Calculated properties

We ran hybrid DFT (HSE06) on In-on-Hf substitutional defect near the amorphous HfO2/amorphous In3GaZn2O8 heterointerface (8-coordinated site (all O) in amorphous HfO2, 2.1 Å away from interface 1) (remark: one site in one model; a metastable level; this method missed its lab check) and found that its (0/-1) charge transition level above the a-In3GaZn2O8 VBM is 0.71 eV, its conduction band minimum of amorphous In3GaZn2O8 minus the (0/-1) charge transition level is 1.56 eV, its (0/-1) charge transition level above the a-HfO2 VBM is 1.14 eV and its conduction band minimum of amorphous HfO2 minus the (0/-1) charge transition level is 4.41 eV.
We ran TASK on an O vacancy plus added NH near the interface between amorphous Al2O3 and the amorphous In3GaZn2O8 beneath it (0.4 Å from interface 1 on the amorphous In3GaZn2O8 side) (remark: one site in one model; a metastable level in HSE06; the glass itself may hold the carrier; the passivant doesn't stay bonded at the defect; includes a wider rearrangement of the stack; an unsure charge correction; its depth differs with its charge; the same calculation in HSE06 missed its lab check) and found that its (+6/+5) charge transition level above the a-In3GaZn2O8 VBM is 0.40 eV and its (+5/+4) charge transition level above the a-In3GaZn2O8 VBM is 0.06 eV.